According to WC, In<sub>2</sub>GaAs<sub>2</sub>Sb in P-3m1 (biaxial ε<sub>∥</sub> = -2.4%, (0001) plane) has a calculated band gap of 0.00 eV.